DFT results

Formula	Symmetry	Theory	Formation energy [eV/atom]
PbZnSe2	I4/mcm	DFT (PBE)	-0.5